| Crystal | measured | Functional | Remark | Result |
|---|---|---|---|---|
| Si(111) covered by TiIr$_{3}$ | - | r²SCAN | - | areal energy density of the interface 0.14 J m⁻² |
| Fm-3m SrF2(110) on Fm-3m Pt(110) | - | r2SCAN+rVV10 | this method missed its lab check | out-of-plane static permittivity of the film's bulk crystal 6.49; bulk ε$_{∞}$ of the film material along the surface normal 2.18 |
| HfSe3 on CdI2 | - | HSE06 with r2SCAN's spin-orbit shift | - | calculated E$_{g}$(CdI$_{2}$) 3.116 eV; calculated E$_{g}$(HfSe$_{3}$) 1.053 eV |
| Rh(111) on C(0001) (graphite structure) | Rh on C (graphite): work of adhesion 3.185 J/m² (2273 K, liquid metal, carbon-free melt, non-equilibrium contact) | r2SCAN+rVV10 | this method failed its lab check | ideal work of separation 0.72 J m⁻²; work of adhesion (limited to the metal's work of cohesion) 0.72 J m⁻²; θ$_{c}$ 137 ° |
| cubic InAs(100)/tetragonal InGaAs$_{2}$(001) [zincblende (100)] junction, coincidence cell 4 | - | r2SCAN+rVV10 with dielectric-dependent hybrid r2SCAN band edges | not checked against measurements | valence band offset E$_{v}$(InAs) − E$_{v}$(InGaAs$_{2}$) -0.05 eV; conduction band offset E$_{c}$(InAs) − E$_{c}$(InGaAs$_{2}$) -0.35 eV |
| crystalline HfN on amorphous HfO2 with 2 O/nm² between them | - | r²SCAN | a learned potential made the glass; this method failed its lab check | effective workfunction Φ$_{eff}$ 3.553 eV |
| Pmc21 AlGaN2(010) on Fm-3m TiN(100) | - | r2SCAN+rVV10 | this method missed its lab check | static relative permittivity of the film normal to the interface 8.78 |
| orthorhombic ZrPtGe(001) on a trigonal SrMg$_{2}$As$_{2}$(0001) substrate | - | r2SCAN+rVV10 with HSE06 band edges | this method failed a lab check: a barrier's change between two metals on one substrate | Schottky barrier Φ$_{n}$ 0.36 eV; Schottky barrier Φ$_{p}$ 1.50 eV |
| α-MoB(001) grown on tetragonal Ni$_{2}$B(101) | - | r2SCAN+rVV10 | - | ideal work of separation 4.71 J m⁻²; shortest distance across the interface 1.87 Å; contact potential across the interface -0.29 eV |
| fcc Rh(111) grown on trigonal CaZn$_{2}$P$_{2}$(0001) | - | r2SCAN+rVV10 | - | shortest distance across the interface 2.43 Å; interface dipole potential step ΔV 1.30 eV |
| AlP(110) covered by FeAl | - | r2SCAN with HSE06 band edges | this method failed a lab check: a barrier's change between two contacts on one III–V crystal; this method failed a lab check: a barrier's change between two nitrides or other such compounds on Si or Ge | Schottky barrier Φ$_{n}$ 0.48 eV; Schottky barrier Φ$_{p}$ 1.78 eV |
| GaN(000$\bar{1}$) covered by YCu$_{2}$ | - | r²SCAN | - | areal energy density of the interface 0.23 J m⁻² |
| antiperovskite Sr$_{3}$BiN(110) grown on cubic InSb(110) | - | r2SCAN+rVV10 | - | ideal work of separation 0.67 J m⁻²; shortest distance across the interface 2.13 Å; interface dipole potential step ΔV -2.55 eV |
| cubic Laves phase NdPt2(100)/tetragonal Cu2ZnGeS4(001) | - | r2SCAN+rVV10 | this method failed a lab check: work of separation | ideal work of separation 2.05 J m⁻² |
| SiGe$_{3}$ covered by amorphous Dy$_{0.6}$Si$_{0.4}$O$_{1.7}$ | - | r²SCAN | a learned potential made the glass; this method failed its lab check | ρ (insulator) 6.035 g cm⁻³; optical permittivity of the dielectric 3.148 |
| tetragonal CuGaSe$_{2}$(103)/tetragonal CuInS$_{2}$(103) junction, coincidence cell 3 | - | r2SCAN+rVV10 with HSE06 band edges | not checked against measurements | valence band offset E$_{v}$(CuGaSe$_{2}$) − E$_{v}$(CuInS$_{2}$) 0.23 eV; conduction band offset E$_{c}$(CuGaSe$_{2}$) − E$_{c}$(CuInS$_{2}$) 0.41 eV |